Calculated properties

[r2SCAN+rVV10] zero-bias MIM junction of FE Hf0.5Zr0.5O2(001) (Pca2_1) with Ta(110) on both sides, 8 cation monolayers, no alloy disorder, single-domain state, abrupt contacts to bcc Ta strained onto the film, P defined relative to centrosymmetric cubic fluorite (remark: the same calculation in HSE06 missed its lab check): n-type SBH (polarization away from the interface) = 1.22 eV, n-type Schottky barrier with polarisation pointing towards the interface = 1.58 eV, p-type Schottky barrier with polarisation pointing away from the interface = 3.40 eV, hole barrier Φ_h at the interface with positive bound polarization charge = 3.04 eV
[RPBE on r2SCAN+rVV10 geometries] m-phase (P21/c) Hf0.5Zr0.5O2(001) capacitor with W(110) top and bottom electrodes shorted together, 8 cation planes thick, ordered alloy, clamped to the polar phase's lattice, twofold axis a along the polar phase's long axis, bcc W strained to fit the film, abrupt single-domain model (remark: the same calculation in HSE06 missed its lab check): mean of the top- and bottom-electrode barrier heights for electrons = 0.93 eV, average p-type Schottky barrier height of the two interfaces = 2.99 eV
[LDA on r2SCAN+rVV10 geometries] a shorted capacitor of polar (Pca21) HfO2 (111) between N-ended MoN(0001) electrodes, 6 cation planes thick, NiAs-type MoN strained to fit the film, abrupt single-domain model, polarization counted from cubic fluorite (remark: the same calculation in HSE06 missed its lab check; the electrode is strained by up to 5.9%; an electrode reconstructed): n-type SBH (polarization away from the interface) = 2.88 eV, n-type Schottky barrier with polarisation pointing towards the interface = 2.70 eV, p-type Schottky barrier with polarisation pointing away from the interface = 1.37 eV, hole barrier Φ_h at the interface with positive bound polarization charge = 1.55 eV
[r2SCAN+rVV10] zero-bias MIM junction of FE Hf0.5Zr0.5O2(001) (Pca2_1) with Mo(110) on both sides, 8 cation planes thick, ordered alloy, bcc Mo strained to fit the film, abrupt single-domain model, polarization counted from cubic fluorite, with Nb in place of all the outermost cations and 1/2 O added for each outermost cation at its top interface, polarized toward the top interface (remark: the same calculation in HSE06 missed its lab check): n-type SBH (polarization away from the interface) = 1.67 eV, n-type Schottky barrier with polarisation pointing towards the interface = 1.64 eV, p-type Schottky barrier with polarisation pointing away from the interface = 2.93 eV, hole barrier Φ_h at the interface with positive bound polarization charge = 2.96 eV
[PBEsol on r2SCAN+rVV10 geometries] a shorted capacitor of wurtzite GaN (0001) between Rh(111) electrodes, 8 cation planes thick, fcc Rh strained to fit the film, abrupt single-domain model (remark: the same calculation in HSE06 missed its lab check; in GaN, electron barriers came out too high and hole barriers too low): n-type SBH (polarization away from the interface) = 0.98 eV, n-type Schottky barrier with polarisation pointing towards the interface = 1.15 eV, p-type Schottky barrier with polarisation pointing away from the interface = 0.93 eV, hole barrier Φ_h at the interface with positive bound polarization charge = 0.76 eV
[HSE06 band edges on the r2SCAN+rVV10 line-up] zero-bias MIM junction of FE ZrO2(001) (Pca2_1) with Ir(111) on both sides, 8-cation-layer monodomain film, abrupt interfaces, face-centered cubic iridium strained to match, cubic fluorite as the polarization reference (remark: this method missed its lab check; the electrode is strained by up to 6.2%): n-type SBH (polarization away from the interface) = 3.02 eV, n-type Schottky barrier with polarisation pointing towards the interface = 2.71 eV, p-type Schottky barrier with polarisation pointing away from the interface = 2.54 eV, hole barrier Φ_h at the interface with positive bound polarization charge = 2.85 eV
[TASK on r2SCAN+rVV10 geometries] w-Al0.67Sc0.33N(0001) capacitor (Al(111) electrodes, shorted, V = 0), 8 cation planes thick, ordered alloy with zigzag chains of the rarer cation, fcc Al strained to fit the film, abrupt single-domain model, with 1/3 F added for each outermost cation at its top interface, polarized toward the top interface (remark: the same calculation in HSE06 missed its lab check; an electrode reconstructed): n-type SBH (polarization away from the interface) = 1.07 eV, n-type Schottky barrier with polarisation pointing towards the interface = 1.02 eV, p-type Schottky barrier with polarisation pointing away from the interface = 2.78 eV, hole barrier Φ_h at the interface with positive bound polarization charge = 2.82 eV
[HSE06 band edges on the r2SCAN+rVV10 line-up] w-AlN(0001) capacitor (Pd(110) electrodes, shorted, V = 0), 8 cation layers thick, fcc Pd strained to match the film, abrupt interfaces, single domain (remark: this method missed its lab check): n-type SBH (polarization away from the interface) = 3.90 eV, n-type Schottky barrier with polarisation pointing towards the interface = 3.04 eV, p-type Schottky barrier with polarisation pointing away from the interface = 1.74 eV, hole barrier Φ_h at the interface with positive bound polarization charge = 2.60 eV